Computed values

KPS (P21/m) by WC (remark: doubtful: it includes the strain energy of another functional's geometry) => formation energy from the elements -0.65 eV per atom
RbMg4Sb3 (P4/mmm) by vdW-DF2 => average electron effective mass 0.27 m_e